* KCu4S4 (space group P-3m1), (10-13) surface: r2SCAN workfunction 4.54 eV
* Sc$_{3}$InO$_{2}$ (101) surface (space group Pmmn, orthorhombic): r2SCAN+rVV10 workfunction 3.56 eV
* Y$_{2}$NiIr$_{3}$ (20$\bar{2}$5) surface (space group R$\bar{3}$m, rhombohedral), ISPIN = 1: r2SCAN workfunction 3.54 eV
* Y$_{3}$Cu$_{3}$Sb$_{4}$ (310) surface (space group I$\bar{4}$3d, cubic): r2SCAN+rVV10 workfunction 4.21 eV